Computed values

| Formula | Symmetry | Functional | Remark | Result |
|---|---|---|---|---|
| TiNiSi-type LaPdSn | - | DFT-r2SCAN | - | shear modulus 29 GPa; Young's modulus 77 GPa |
| LiBe2InTe4 | I-42m | DFT-HSE06 | - | computed band gap 2.07 eV |
| AgInS2 | Pna21 | r²SCAN+rVV10 | - | shear modulus 14 GPa; Young's modulus 38 GPa |
| ScNb2N3 | #12 | DFT-r2SCAN | - | mean surface energy of the equilibrium shape 1.38 J/m²; flatness of the equilibrium shape 1.01; elongation of the equilibrium shape 1.03; sphericity of the equilibrium shape 0.81; formation energy of a 5 nm particle -1.411 eV per atom |
| NaInTe | #62 | DFT-r2SCAN | - | density 4.64 g/cm³; energy above competing phases 110 meV/atom; cohesive energy 2.54 eV/atom |
| (100)-oriented Rb2LiY4CuTa8O28 surface | #5 | DD-RSH-CAM, as a correction to r²SCAN | - | ionisation energy by DD-RSH-CAM 4.90 eV; electron affinity by DD-RSH-CAM 0.05 eV |
| Pt3Au | R-3m | DFT-r2SCAN | the magnetic order is undecided | net moment 0.07 μB/atom |
| CaPdInPb | #36 | DFT-r2SCAN | - | density 8.14 g/cm³; energy above competing phases 7 meV/atom; cohesive energy 3.48 eV/atom; states at Fermi level 0.31 per eV per atom |